compound; symmetry; case; functional; strain perpendicular to the (0001) plane [%]
akimotoite (MgSiO3); R-3; -1.5% biaxial strain in the (0001) plane; DFT (PBEsol); 0.701